DFT results

When TmMn6GaGe5 (space group I-4m2) is calculated with r2SCAN, the heat of formation is -0.23 eV/atom.